Calculated properties

[r2SCAN+rVV10] AsH₃ adsorption on chlorinated monoclinic HfO₂(1̄11) bearing 2.3 μ1-Cl and 6.9 μ2-Cl per nm², molecular adsorption, coverage 0.76 nm⁻²: net QTAIM charge of the adsorbate = 0.02 e, vacuum-level change caused by the adsorbate = -0.09 eV
[r2SCAN ΔSCF on r2SCAN+rVV10 geometries] hydroxylated m-ZrO₂(1̄11) at a bridging OH coverage of 4.5 nm⁻², N atom (in C6H4N3; bonded to 2 N, and to Zr of the surface) of reacted benzotriazole (split into C6H4N3 (on Zr) and H (on O)), θ = 0.75 nm⁻² (remark: not checked against measurements; other products may be lower): core-level N 1s binding-energy shift (relative to N bonded to 2 N in gaseous benzotriazole) = -1.14 eV, initial-state part of the N 1s shift (relative to N bonded to 2 N in gaseous benzotriazole) = 0.42 eV, final-state (screening) part of the N 1s shift (relative to N bonded to 2 N in gaseous benzotriazole) = -1.56 eV
[transition-state theory on rev-vdW-DF2//r2SCAN+rVV10 (no better than guessing on published processes)] bare TiN(100) surface versus an amorphous Al₂O₃ surface with 7.2 OH per nm², initial uptake of bis(tert-butylimido)bis(dimethylamido)molybdenum after the inhibitor aniline (100 Pa; a layer with a one-molecule gap in each cell wherever it stays), under 10 Pa of precursor (remark: this method missed its lab check on sticking probabilities; first steps on ideal surfaces, not a film's selectivity; one patch of a glass that a learned potential made; the limits are for a further step that takes 1 s or no time; the slab has a lower form; this approach missed its lab check on selectivity; uptake on TiN(100) is rough): lower end of the estimated range of log10 of the TiN(100) versus Al₂O₃ uptake-rate ratio at 250 °C = -23.6, lower end of the estimated range of log10 of the TiN(100) versus Al₂O₃ uptake-rate ratio at 350 °C = -19.3, upper limit of lg(R_TiN(100)/R_Al₂O₃) at T = 250 °C = -22.3, upper limit of lg(R_TiN(100)/R_Al₂O₃) at T = 350 °C = -18.3
[vdW-DF2] Cl2 adsorbed on bare Ti(0001), coverage 0.84 per nm², reacted: split into 2 × Cl (on Ti), 1 Cl-Cl bond opened: shortest Cl_ads–Ti_surf bond distance = 2.53 Å
[r2SCAN+rVV10//rev-vdW-DF2] molybdenum silicide MoSi₂ (I4/mmm), (101) facet, outer planes as cut: Mo/Si/Si/Mo at depths of 0.0/1.0/2.0/3.0 Å, axes: 3.2 × 3.2 × 7.9 Å (remark: not checked against measurements): work function φ = 3.73 eV; vs experimental value: MoSi2 (I4/mmm): work function 4.73 eV
[HSE06 on r2SCAN+rVV10 geometries] Sc-doped polar orthorhombic Hf₀.₅Zr₀.₅O₂ (Pca2₁) with Sc on 6.25% of cation sites and charge-compensating vacancies on 1.56% of O sites, (111) film, -1% biaxial strain, Hf₁₅Zr₁₅Sc₂O₆₃ SQS cell, homogeneous polarization switching via Pbcm with O crossing the cation planes (remark: not checked against measurements): polarization switching barrier = 172.2 meV per formula unit
[PBE0-D3(BJ)/SMD//B3LYP-D4] acid hydrolysis reaction of Si(OH)₃-OZr(OH)₃ with H₃O⁺ (aqueous Si–O cleavage, Zr silicate cluster model), extra explicit waters: 3, etchant: 1 M, mechanism: associative (remark: this method missed its lab check; includes the metal's uptake of water; the metal may hold too few waters; forms with a further bridge, which can be much lower, were left out): reactant-complex free energy at 25 °C, referenced to the free reactants = -42.2 kJ mol⁻¹, ΔG_TS1 relative to the sum of the isolated reactants (Si–O bond making, T = 25 °C) = 35.5 kJ mol⁻¹, relative free energy ΔG of the adduct IM1 at 25 °C (separated reactants taken as zero) = 24.8 kJ mol⁻¹, ΔG(IM2) relative to isolated reactants (adduct, T = 25 °C) = 13.9 kJ mol⁻¹, Gibbs free energy of TS3 (Si-O bond cleavage) relative to the separated reactants at 25 °C = 29.7 kJ mol⁻¹, Gibbs free energy change from the separated reactants to the product complex at 25 °C = -23.5 kJ mol⁻¹
[transition-state theory on optB88-vdW//r2SCAN+rVV10] amorphous Si₃N₄ with 4.3×10¹⁴ cm⁻² NH₂ and 4.3×10¹⁴ cm⁻² NH, reaction Co(CO)3(NO) → Co(CO)2(NO)* + CO, 10 Pa gas pressure, 1.16 nm² cell (remark: r2SCAN+rVV10 missed its lab check on sticking probabilities; its edge-sharing tetrahedra may be unusually reactive; one patch of a glass that a learned potential made; the adsorbed and transition states count from slightly different forms of the surface; the slab has a lower form): Arrhenius activation energy of the reaction from the adsorbed state at 250 °C = 0.98 eV, lg(k/s⁻¹) for the reaction starting from the adsorbed state, 250 °C = 3.4
[r2SCAN+rVV10] organosilicate glass (SiCOH) with one methyl group to three Si (modelled as Si30C10O55H30), one CO2 molecule, at one cell's bottleneck, centred 1.24 Å from the nearest atom of the undisturbed glass, closest contact C to H 2.37 Å (remark: the glass is a bond-switching model; one of the path's saddles is unconfirmed, so the barrier may be too low): jump distance = 3.9 Å, largest net atomic displacement in the glass network on barrier crossing = 1.2 Å, activation energy for that single hop out of the shallower well (coarser computational settings) = 0.12 eV, ΔE‡ for that one hop from the deeper to the shallower site (coarser settings) = 0.38 eV
[HSE06 on r2SCAN geometries] In-Ga-Zn oxide (amorphous, 1:4:1 metal atomic ratio), In atom (bonded to 4 O at 2.07 to 2.16 Å), melt-quench model no. 2, without defects (remark: such values missed their lab check, which had only other elements; a learned potential made the glass): quadrupole coupling constant C_Q of ¹¹⁵In = 212 MHz
[r2SCAN meta-GGA] InGaZnO₄ in the amorphous phase, Zn atom (bonded to 4 O; 3.80 Å from the defect) at an O vacancy (charge 0; the missing O was bonded to 2 Ga and 1 Zn; nearest metals Ga at 1.6 Å, Ga at 1.6 Å, Zn at 2.0 Å, Zn at 3.8 Å and In at 3.8 Å) (remark: not checked against measurements; a learned potential made the glass; with the core hole its sign may differ): initial-state Zn 1s core-level shift (CLS) from the mean Zn binding energy in the defect-free film = 0.08 eV, initial-state chemical shift of the Zn 1s XPS binding energy from the same atom's defect-free value = -0.07 eV
[rev-vdW-DF2//r2SCAN+rVV10] TiN (100), bare, reaction Mo(MeCp)(CO)2(NO) → O* + C8H7MoNO2* (Mo(MeCp)(CO)2(NO) = dicarbonyl(methylcyclopentadienyl)(nitrosyl)molybdenum) at a full inhibitor layer of acetylacetone (enol) (bound by Hacac → C5H7O2* + ½ H2; 3.4 per nm²), less one molecule per cell,, in-plane cell area 1.78 nm² (remark: not checked against measurements; the top may be a constrained point on the way into the layer): transition-state energy relative to the separated reactants = 0.30 eV, inhibitor-induced shift in transition-state energy (inhibited minus uninhibited surface, each at its best site) = 2.06 eV